{"compound": "hydroxylated monoclinic HfO2(-111) surface (2.3 terminal OH/nm², 2.3 bridging OH/nm²)", "system": "surface Hf atom (bonded to 6 O, and to O of the adsorbate; 1.7 Å below the adsorbate-free surface's top heavy atom; one of 3 alike) beside intact adsorbed dicobalt hexacarbonyl tert-butylacetylene, areal coverage of 0.76 per square nanometer", "method": "HSE06 ΔSCF on r2SCAN+rVV10 geometries", "remark": "its lab check passed, but had no case like this; less sure, as electrons probably drifted into a level that the hole pulls down; less sure for a transition metal in a compound", "Hf 4f7/2 binding energy shift relative to the substrate peak [eV]": 0.33}